Calculated properties

Task: estimate the r2SCAN result for La₉Ba₃O₁₅N (space group Pm, #6).
Answer: formation energy -3.3 eV per atom